## InGaSSe (P-6m2), -2% uniaxial strain along [0001]
SevenNet-0+D3(BJ) (machine-learned potential) results
softest optical mode frequency at q = 0 (negative if unstable): 20.78 cm^-1

## In3Ga2N5 (Cm)
GFN1-xTB (tight binding) results
softest optical mode frequency at q = 0 (negative if unstable): 72.76 cm^-1

## EuB6 (Pm-3m)
PET-OMat-S (machine-learned potential) results
softest optical mode frequency at q = 0 (negative if unstable): 72.95 cm^-1

## ScInN2 (R-3m), +0.75% biaxial strain in the (0001) plane
PET-OMat-S+D3(BJ) (machine-learned potential) results
softest optical mode frequency at q = 0 (negative if unstable): 141.9 cm^-1

## InGaPAs (R3m), -1% biaxial strain in the (0001) plane
GFN1-xTB (tight binding) results
softest optical mode frequency at q = 0 (negative if unstable): 33.45 cm^-1

## Al2NP (P-4m2), +2.4% biaxial strain in the (110) plane
PET-OMAD-S (machine-learned potential) results
softest optical mode frequency at q = 0 (negative if unstable): 197.4 cm^-1

## LiBr (P63/mmc)
GGA-PBE results
softest optical mode frequency at q = 0 (negative if unstable): 69.71 cm^-1
average ε∞: 3.438
long-wavelength index of refraction (isotropic average): 1.854
birefringence (ne − no): -0.008
measured: LiBr (NaCl structure, Fm-3m): electronic permittivity 3.16 (290 K); LiBr (cubic, Fm-3m): refractive index 1.778 (single crystal, at 1000 nm, 298 K)

## Mg4S3Te (P3m1)
PBEsol+D3 results
softest optical mode frequency at q = 0 (negative if unstable): 41.24 cm^-1

## VMnAg5 (Cm)
PET-OMat-S (machine-learned potential) results
remark: not the ground state
softest optical mode frequency at q = 0 (negative if unstable): 76.73 cm^-1

## SnSb2S2Te2, nanosheet
GGA-PBE results
softest optical mode frequency at q = 0 (negative if unstable): 26.09 cm^-1

## PtTe2, nanosheet, +1% biaxial strain in its plane
optB88-vdW results
softest optical mode frequency at q = 0 (negative if unstable): 120.9 cm^-1

## InGaAlP3 (Cm)
GGA-PBE results
softest optical mode frequency at q = 0 (negative if unstable): 80.37 cm^-1
average ε∞: 9.921
long-wavelength index of refraction (isotropic average): 3.150

## TiSiO4 (Pnc2)
GGA-PBE results
softest optical mode frequency at q = 0 (negative if unstable): 163.2 cm^-1
average ε∞: 5.681

## SnZnSe2 (R-3m)
GGA-PBEsol results
softest optical mode frequency at q = 0 (negative if unstable): 27.48 cm^-1

## SnZnO2 (P4/nmm)
rev-vdW-DF2 results
softest optical mode frequency at q = 0 (negative if unstable): -132.1 cm^-1

## Hf2Zr4CP5 (P3m1)
SevenNet-0 (machine-learned potential) results
softest optical mode frequency at q = 0 (negative if unstable): 57.09 cm^-1

## Mn2STe (P3m1)
MACE-MPA-0 (machine-learned potential) results
softest optical mode frequency at q = 0 (negative if unstable): 101.1 cm^-1

## MgCdZnTe3 (P3m1), +1% biaxial strain in the (0001) plane
r²SCAN results
softest optical mode frequency at q = 0 (negative if unstable): 29.73 cm^-1
average ε∞: 6.680
long-wavelength index of refraction (isotropic average): 2.585

## NaAgClBr (R3m)
GGA-PBEsol results
softest optical mode frequency at q = 0 (negative if unstable): 73.01 cm^-1

## ReSSe (P-6m2)
PBE+D3(BJ) results
softest optical mode frequency at q = 0 (negative if unstable): 28.63 cm^-1

## H2CdO2, nanosheet, -1% biaxial strain in its plane
r²SCAN results
softest optical mode frequency at q = 0 (negative if unstable): 229.9 cm^-1

## B2NSb (P-6m2)
LDA results
softest optical mode frequency at q = 0 (negative if unstable): -359.5 cm^-1

## Pd3Li (Pm-3m)
PET-OMAD-S (machine-learned potential) results
softest optical mode frequency at q = 0 (negative if unstable): 150.6 cm^-1

## ScGe2InTe5 (P3m1)
rVV10 results
softest optical mode frequency at q = 0 (negative if unstable): -41.00 cm^-1

## geversite (PtSb2)
LDA results
softest optical mode frequency at q = 0 (negative if unstable): 75.77 cm^-1

## Zr3Nb2C5 (I4/mmm)
PET-MAD-S 1.6 (machine-learned potential) results
softest optical mode frequency at q = 0 (negative if unstable): 114.6 cm^-1

## Cd3Hg2Te5 (R3m)
GGA-PBE results
softest optical mode frequency at q = 0 (negative if unstable): 16.80 cm^-1

## NaCu3HfSe4 (P-43m)
GGA-PBEsol results
softest optical mode frequency at q = 0 (negative if unstable): 71.87 cm^-1

## HgZnTe2 (P3m1), +0.5% uniaxial strain along [0001]
PET-OMat-S (machine-learned potential) results
softest optical mode frequency at q = 0 (negative if unstable): 27.99 cm^-1

## MgZnO2 (Pmn21), -0.8% biaxial strain in the (001) plane
GGA-PBE results
softest optical mode frequency at q = 0 (negative if unstable): 108.5 cm^-1
average ε∞: 3.717
long-wavelength index of refraction (isotropic average): 1.928

## PtPb2 (P-3m1), on the lattice of PtSb2
PBE+D3(BJ) results
softest optical mode frequency at q = 0 (negative if unstable): 99.75 cm^-1

## RuPdZn2 (Pmm2)
LDA results
softest optical mode frequency at q = 0 (negative if unstable): 76.09 cm^-1